{"formula": "zinc blende SiGe", "sg": "F-43m, cubic", "case": "complex of phosphorus incorporated on the silicon sublattice and boron incorporated on the germanium sublattice, an ordered alloy, charge 0, C3v symmetry, local vibrational mode: the highest of 5, 2-fold degenerate", "xc": "RPBE at r2SCAN's lattice", "harmonic wavenumber for a supercell of 64 lattice sites with single-k-point sampling [cm⁻¹]": 602}
{"formula": "H-passivated Si(100)-2×1 surface made up of H–Si–Si–H dimers", "case": "band of the C-C stretch of CH3 bonded to C (mixed with the rock of CH3 bonded to C; the highest in wavenumber of 3 such; one mode per cell) at the reacting site after the step Si-H* + Hf(NEtMe)4 → Si-Hf(NEtMe)3* + HNEtMe, 1.2 nm² surface cell", "xc": "GGA-PBEsol", "remark": "the product may have lower forms", "harmonic frequency [cm⁻¹]": 1045}
{"formula": "a-SiO2 (4.1 OH/nm²)", "case": "band of the bend of OH bonded to Si (mixed with the motion of the slab's own bonds; the higher in wavenumber of 2 such; one mode per cell) at the reacting site before the step O-H* + SiHCl3 → O-SiHCl2* + HCl, 1.5 nm² surface cell", "xc": "r2SCAN+rVV10", "remark": "such values missed their lab check in r2SCAN+rVV10; one small patch, and a learned potential made the glass; less sure, as it couples to atoms that were held", "harmonic frequency [cm⁻¹]": 868}
{"formula": "2H-WSe2", "sg": "P63/mmc", "case": "Mo on W's site next to P on Se's site, 2H polytype, at the measured lattice, charge 0, Cs symmetry, local vibrational mode: the highest of 3, mainly a stretch of Mo-P", "xc": "HSE", "harmonic vibrational frequency [cm⁻¹]": 374}